Simulation summary

PBEsol predicts that cubic BaSrSbVO6 [F-43m] (remark: doubtful: the cell and its end members may not have kept one structure) has an energy of mixing from Ba2SbVO6 and Sr2SbVO6 in the Fm-3m structure of 6.382 meV/atom.